{"formula": "K3PaU2As6", "sg": "C2/m, monoclinic", "xc": "r2SCAN+rVV10", "conduction-band effective mass along a [m_0]": 11, "electron effective mass along the b axis [m_0]": 12}
{"formula": "Li3Dy2ErS6", "sg": "C2/m, monoclinic", "xc": "r2SCAN meta-GGA", "conduction-band effective mass along a [m_0]": 0.43, "electron effective mass along the b axis [m_0]": 0.44, "electron effective mass perpendicular to the ab plane [m_0]": 0.55}
{"formula": "LaBS3", "sg": "Pna21, orthorhombic", "xc": "r2SCAN meta-GGA", "electron effective mass along the c axis [m_0]": 2.2, "conduction-band effective mass along a [m_0]": 2.4, "electron effective mass along the b axis [m_0]": 4.6}
{"formula": "PbAmI4", "sg": "C2/m", "xc": "r2SCAN+rVV10", "electron effective mass along the b axis [m_0]": 0.24, "conduction-band effective mass at 13° from the normal to the (001) plane [m_0]": 0.80, "effective mass mn* for electrons 13° away from the a axis [m_0]": 2.1}
{"formula": "La2NSeF", "sg": "C2/m", "xc": "r2SCAN meta-GGA", "effective mass mn* for electrons 18° away from the a axis [m_0]": 6.6, "electron effective mass perpendicular to that direction [m_0]": 1.1}
{"formula": "YVRh2Bi2", "sg": "Pmn21, orthorhombic", "xc": "r2SCAN meta-GGA", "conduction-band effective mass along a [m_0]": 1.2, "electron effective mass along the c axis [m_0]": 1.3, "electron effective mass along the b axis [m_0]": 19}
{"formula": "KBiCl6", "sg": "P1", "xc": "r2SCAN+rVV10", "electron m* at 12° relative to [1−1−1] [m_0]": 2.7, "electron m* at 17° relative to [110] [m_0]": 16, "electron m* at 14° relative to [1−11] [m_0]": 30}
{"formula": "CaMn3Cl8", "sg": "R-3m, rhombohedral", "xc": "r2SCAN+U+rVV10", "mn* parallel to the (001) plane [m_0]": 1.6}
{"formula": "NaLiPdO2", "sg": "Imm2", "xc": "r2SCAN meta-GGA", "conduction-band effective mass along a [m_0]": 0.67, "electron effective mass along the c axis [m_0]": 1.2, "electron effective mass along the b axis [m_0]": 4.0}
{"formula": "Na4CrSbO6", "sg": "C2, monoclinic", "xc": "r2SCAN+U", "effective mass mn* for electrons 6° away from the a axis [m_0]": 0.48, "electron effective mass along the b axis [m_0]": 0.49, "conduction-band effective mass at 6° from the normal to the (001) plane [m_0]": 0.59}
{"formula": "SrCuNiF6", "sg": "C2, monoclinic", "xc": "r2SCAN+U", "electron m* at 9° relative to [101] [m_0]": 40}
{"formula": "Cs3PdF6", "sg": "P4/mnc, tetragonal", "xc": "r2SCAN meta-GGA", "mn* parallel to the (001) plane [m_0]": 2.5}
{"formula": "Ca4Mg3H14", "sg": "P-62m, hexagonal", "xc": "r2SCAN meta-GGA", "mn* parallel to the (001) plane [m_0]": 1.4, "electron effective mass along the c axis [m_0]": 0.72}
{"formula": "C12H8O2S", "sg": "P21, monoclinic", "xc": "r2SCAN+rVV10", "electron effective mass m* along a direction tilted 3° from the reciprocal axis a* [m_0]": 7.4, "electron effective mass along the b axis [m_0]": 14, "electron effective mass at 3° from the c axis [m_0]": 36}
{"formula": "Cs2PdH4F10", "sg": "P21/c, monoclinic", "xc": "r2SCAN meta-GGA", "electron effective mass along the c axis [m_0]": 3.3, "electron effective mass along the b axis [m_0]": 4.8}
{"formula": "CsPbGaF6", "sg": "P312, trigonal", "xc": "r2SCAN meta-GGA", "mn* parallel to the (001) plane [m_0]": 1.4, "electron effective mass along the c axis [m_0]": 0.87}